Computed values

Within transition-state theory on rev-vdW-DF2//r2SCAN+rVV10, the reaction [C2H6N]* + HfCp(OMe)3 → OMe* + [C2H6N]Hf(C5H5)(OMe)2 (HfCp(OMe)3 = (cyclopentadienyl)trimethoxohafnium) at a full inhibitor layer of bis(dimethylamino)dimethylsilane (bound by SiMe2(NMe2)2 → SiC4H12N* + C2H6N*; 1.3 per nm²) on bare W(110) (1.48 nm² cell, gas at 10 Pa) (remark: not checked against measurements; a structure isn't fully relaxed; from a constrained structure, not a true saddle; with estimated vibrations) is found to have a log10(r_net / s⁻¹) per site at 150 °C, competing reactions neglected of -21.7, a log10(r_net / s⁻¹) per site at 250 °C, competing reactions neglected of -19.0 and a log10(r_net / s⁻¹) per site at 350 °C, competing reactions neglected of -17.1. The reaction C5H9O2* → C5H9O* + O* at a full inhibitor layer of pivalic acid (bound by tBuCOOH → C5H9O2* + ½ H2; 3.8 per nm²) on pristine Ru(0001) (A = 1.57 nm² per cell) was studied in transition-state theory on optB88-vdW//r2SCAN+rVV10 (remark: r2SCAN+rVV10 missed its lab check on layers' densities and losses; faster ways of decomposing weren't searched; the loss may only thin the layer; the product can fall back, so it assumes a further step that takes 1 s; the products may lie far above their lowest places), where its log10(r_net / s⁻¹) per site at 150 °C, competing reactions neglected equals -5.7, its log10(r_net / s⁻¹) per site at 250 °C, competing reactions neglected equals -4.6, its log10(r_net / s⁻¹) per site at 350 °C, competing reactions neglected equals -3.9 and its log10(r_net / s⁻¹) per site at 450 °C, competing reactions neglected equals -3.3. Within transition-state theory on r2SCAN+rVV10, the reaction aniline → C6H6N(CH3)* + H* (in which the surface's O-C bond parts, with what it took from the surface in brackets) on α-cristobalite SiO2(101) with 4.9 OCH3 per nm² (1.63 nm² cell, gas at 10 Pa) (remark: this method missed its lab check on sticking probabilities; a product has no bond to the surface, and might desorb; with estimated vibrations) is found to have a log10(r_net / s⁻¹) per site at 150 °C, competing reactions neglected of -28.2, a log10(r_net / s⁻¹) per site at 250 °C, competing reactions neglected of -23.3, a log10(r_net / s⁻¹) per site at 350 °C, competing reactions neglected of -19.9 and a log10(r_net / s⁻¹) per site at 450 °C, competing reactions neglected of -17.4. Within transition-state theory on HSE06-D3(BJ)//r2SCAN+rVV10, the reaction O-H* + HfCpCl3 → O-HfCl3* + CpH (HfCpCl3 = trichloro(cyclopentadienyl)hafnium) at a full inhibitor layer of (dimethylamino)trimethylsilane (bound by SiMe3(NMe2) + H* → SiC3H9* + C2H7N; 2.5 per nm²), less one molecule per cell, on a-HfO₂ with an OH site density of 6.7 sites/nm² (1.19 nm² periodic slab, gas held at 10 Pa) (remark: not checked against measurements; one patch of a glass that a learned potential made; with estimated vibrations) is found to have a log10(r_net / s⁻¹) per site at 150 °C, competing reactions neglected of -1.5, a log10(r_net / s⁻¹) per site at 250 °C, competing reactions neglected of 0.2 and a log10(r_net / s⁻¹) per site at 350 °C, competing reactions neglected of -0.2. The reaction O-H* + Mo(NtBu)2(NMe2)2 → O-Mo(NtBu)(NHtBu)(NMe2)2* (Mo(NtBu)2(NMe2)2 = bis(tert-butylimido)bis(dimethylamido)molybdenum) on a-TiO₂ with an OH site density of 4.1 sites/nm² (1.46 nm² periodic slab, gas held at 10 Pa) was studied in transition-state theory on HSE06-D3(BJ)//r2SCAN+rVV10 (remark: r2SCAN+rVV10 missed its lab check on sticking probabilities; one patch of a glass that a learned potential made; the product can fall back, so it assumes a further step that takes 1 s), where its log10(r_net / s⁻¹) per site at 150 °C, competing reactions neglected equals 4.2, its log10(r_net / s⁻¹) per site at 250 °C, competing reactions neglected equals 1.7, its log10(r_net / s⁻¹) per site at 350 °C, competing reactions neglected equals -1.7 and its log10(r_net / s⁻¹) per site at 450 °C, competing reactions neglected equals -4.1. Within transition-state theory on rev-vdW-DF2//r2SCAN+rVV10, the reaction O-H* + MoCl5 → O-MoCl4* + HCl at a full inhibitor layer of (dimethylamino)trimethylsilane (bound by SiMe3(NMe2) + H* → SiC3H9* + C2H7N; 2.8 per nm²), less one molecule per cell, on Cu₂O(100) with bridging OH at an areal density of 5.6/nm², standing in for copper's native oxide (1.43 nm² periodic slab, gas held at 10 Pa) (remark: not checked against measurements; with estimated vibrations) is found to have a log10(r_net / s⁻¹) per site at 250 °C, competing reactions neglected of 4.1, a log10(r_net / s⁻¹) per site at 400 °C, competing reactions neglected of 4.1 and a log10(r_net / s⁻¹) per site at 550 °C, competing reactions neglected of 3.9. The reaction benzotriazole → C6H4N3* + H* (by N-H scission, opening one of the surface's Si-N bonds) on a-Si₃N₄ with 4.3 NH₂/nm² and 4.3 NH/nm² (1.16 nm² periodic slab, gas held at 10 Pa) was studied in transition-state theory on r2SCAN+rVV10 (remark: this method missed its lab check on sticking probabilities; its edge-sharing tetrahedra may be unusually reactive; one patch of a glass that a learned potential made; the product can fall back, so it assumes a further step that takes 1 s; the slab has a lower form; with estimated vibrations), where its log10(r_net / s⁻¹) per site at 150 °C, competing reactions neglected equals -4.0, its log10(r_net / s⁻¹) per site at 250 °C, competing reactions neglected equals -5.8, its log10(r_net / s⁻¹) per site at 350 °C, competing reactions neglected equals -6.9 and its log10(r_net / s⁻¹) per site at 450 °C, competing reactions neglected equals -7.8. Within transition-state theory on ωB97M-V//r2SCAN+rVV10, the reaction O-H* + MoO2Cl2 → O-MoO2Cl* + HCl at a full inhibitor layer of hexamethyldisilazane (bound by SiMe3(NHSiMe3) + H* → SiC3H9* + SiC3H11N; 2.7 per nm²) on a-Al₂O₃ with an OH site density of 7.2 sites/nm² (1.11 nm² periodic slab, gas held at 10 Pa) (remark: not checked against measurements; from a constrained structure, not a true saddle; one patch of a glass that a learned potential made; the products lie above the transition state; the slab has a lower form; with estimated vibrations) is found to have a log10(r_net / s⁻¹) per site at 250 °C, competing reactions neglected of -1.4, a log10(r_net / s⁻¹) per site at 400 °C, competing reactions neglected of -1.2 and a log10(r_net / s⁻¹) per site at 550 °C, competing reactions neglected of -1.0. Within transition-state theory on optB88-vdW//r2SCAN+rVV10, the reaction MoO2Cl2 → MoO2Cl* + Cl* at a full inhibitor layer of butylamine (bound by BuNH2 → C4H10N* + ½ H2; 5.6 per nm²) on bare TiN(100) (1.78 nm² cell, gas at 10 Pa) (remark: not checked against measurements; from a constrained structure, not a true saddle; the inhibitors move aside, over an unknown barrier; the rate leaves out the wait in a deeper state, so may be far too fast; the top may be a constrained point on the way into the layer; with estimated vibrations) is found to have a log10(r_net / s⁻¹) per site at 250 °C, competing reactions neglected of -0.6, a log10(r_net / s⁻¹) per site at 400 °C, competing reactions neglected of -0.6 and a log10(r_net / s⁻¹) per site at 550 °C, competing reactions neglected of -0.5. Within transition-state theory on ωB97M-V//r2SCAN+rVV10, the reaction O-H* + Ru(tmm)(CO)3 → O-Ru(CO)3(tmm·H)* (Ru(tmm)(CO)3 = tricarbonyl(trimethylenemethane)ruthenium) at a full inhibitor layer of bis(dimethylamino)dimethylsilane (bound by SiMe2(NMe2)2 + H* → SiC4H12N* + C2H7N; 2.3 per nm²) on hydroxylated monoclinic ZrO2(-111), with 4.5 bridging OH per nm² (1.33 nm² cell, gas at 10 Pa) (remark: not checked against measurements; from a constrained structure, not a true saddle; other bonds change too; the final products' energy is unknown; the reference layer relaxed to a lower form; with estimated vibrations) is found to have a log10(r_net / s⁻¹) per site at 150 °C, competing reactions neglected of -51.0, a log10(r_net / s⁻¹) per site at 250 °C, competing reactions neglected of -41.3 and a log10(r_net / s⁻¹) per site at 350 °C, competing reactions neglected of -34.7. The reaction MoO2Cl2 → MoO2Cl* + Cl* at a full inhibitor layer of pyrrole (bound by pyrrole → C4H4N* + ½ H2; 4.6 per nm²), less one molecule per cell, on pristine Mo(110) (1.54 nm² periodic slab, gas held at 10 Pa) was studied in transition-state theory on r2SCAN+rVV10 (remark: not checked against measurements; from a constrained structure, not a true saddle; the inhibitors move aside, over an unknown barrier; the product can fall back, so it assumes a further step that takes 1 s; with estimated vibrations), where its log10(r_net / s⁻¹) per site at 250 °C, competing reactions neglected equals -19.8, its log10(r_net / s⁻¹) per site at 400 °C, competing reactions neglected equals -15.4 and its log10(r_net / s⁻¹) per site at 550 °C, competing reactions neglected equals -12.6. Within transition-state theory on r2SCAN+rVV10, the reaction PH3 → PH2* + H* on bare Ge(100), with buckled dimers (p(2×2)) (1.28 nm² cell, gas at 10 Pa) (remark: this method missed its lab check on sticking probabilities; a by-product's leaving isn't counted; a lower path may exist; the product can fall back, so it assumes a further step that takes 1 s) is found to have a log10(r_net / s⁻¹) per site at 150 °C, competing reactions neglected of 4.1, a log10(r_net / s⁻¹) per site at 250 °C, competing reactions neglected of 1.7, a log10(r_net / s⁻¹) per site at 350 °C, competing reactions neglected of -0.3 and a log10(r_net / s⁻¹) per site at 450 °C, competing reactions neglected of -1.8. The reaction Ta(NMe2)5 → C10H29N5Ta* + H* (by C-H scission; Ta(NMe2)5 = pentakis(dimethylamido)tantalum) at a full inhibitor layer of acetic acid (bound by AcOH → C2H3O2* + ½ H2; 6.7 per nm²), less one molecule per cell, on pristine Cu(111) (1.48 nm² periodic slab, gas held at 10 Pa) was studied in transition-state theory on r2SCAN+rVV10 (remark: not checked against measurements; assumes that the H is carried off; the inhibitors move aside, over an unknown barrier; with estimated vibrations), where its log10(r_net / s⁻¹) per site at 150 °C, competing reactions neglected equals -12.0, its log10(r_net / s⁻¹) per site at 250 °C, competing reactions neglected equals -10.1 and its log10(r_net / s⁻¹) per site at 350 °C, competing reactions neglected equals -8.7. The reaction Mo(MeCp)(CO)2(NO) → Mo(MeCp)(CO)(NO)* + CO* (Mo(MeCp)(CO)2(NO) = dicarbonyl(methylcyclopentadienyl)(nitrosyl)molybdenum) on pristine Pt(111) (1.07 nm² periodic slab, gas held at 10 Pa) was studied in transition-state theory on optB88-vdW//r2SCAN+rVV10 (remark: r2SCAN+rVV10 missed its lab check on sticking probabilities; a lower path may exist; its electronic state is in doubt; with estimated vibrations), where its log10(r_net / s⁻¹) per site at 150 °C, competing reactions neglected equals 4.2, its log10(r_net / s⁻¹) per site at 250 °C, competing reactions neglected equals 4.2, its log10(r_net / s⁻¹) per site at 350 °C, competing reactions neglected equals 4.1 and its log10(r_net / s⁻¹) per site at 450 °C, competing reactions neglected equals 4.1. The reaction [C4H9S]* + HfCl4 → Cl* + [C4H9S]HfCl3 at a full inhibitor layer of butanethiol (bound by BuSH + OH* → C4H9S* + H2O; 5.2 per nm²) on a-InGaZnO₄ with an OH site density of 6.9 sites/nm² (1.16 nm² periodic slab, gas held at 10 Pa) was studied in transition-state theory on HSE06-D3(BJ)//r2SCAN+rVV10 (remark: not checked against measurements; from a constrained structure, not a true saddle; in the adsorbed product the ligand only bridges to the surface; one patch of a glass that a learned potential made; the separated products may be too high; the slab has a lower form; with estimated vibrations), where its log10(r_net / s⁻¹) per site at 150 °C, competing reactions neglected equals 1.1, its log10(r_net / s⁻¹) per site at 250 °C, competing reactions neglected equals 0.5 and its log10(r_net / s⁻¹) per site at 350 °C, competing reactions neglected equals 0.1.